Simulation summary

La2IrPd (010) in P21/m, 8.7 Å thick film | DFT (r2SCAN) | calculated bandgap 0.00 eV
CaYAu2Ga4 in Amm2, neutral Au on the Ca site, 32 atoms per supercell | hybrid DFT (HSE06) | electronic density of states near the Fermi level (within about 0.4 eV) 0.245 states/eV per atom
Rb4NiO4 (010) in C2/m, 6.3 Å thick film | DFT (PBEsol) | VBM depth below vacuum 1.30 eV
Ti2AlC MAX phase in P63/mmc, Pt substituting for Al, 1 in 8 | DFT (LDA) | electronic density of states near the Fermi level (within about 0.4 eV) 0.537 states/eV per atom
YbRu2Si2 (100) in I4/mmm, 4.1 Å thick film | r2SCAN+rVV10 (remark: doubtful: it includes the strain energy of another functional's geometry) | surface energy 2.38 J/m^2
TiVCrMn (110) in F-43m, 8.2 Å thick film | DFT (r2SCAN) | mean distance to the closest neighbouring atom 2.426 Å | slab thickness between the outermost nuclei 6.367 Å | minimum distance between any two atoms 2.350 Å
Ba4HfO6 in R-3c | revPBE0 | calculated largest energy gap near the Fermi level 5.351 eV | calculated HOMO-LUMO energy gap ΔE_HL 5.351 eV
Sr2Bi2O2Se3 (010) in C2/m, 4.1 Å thick film | DFT (r2SCAN) | surface energy 0.43 J/m^2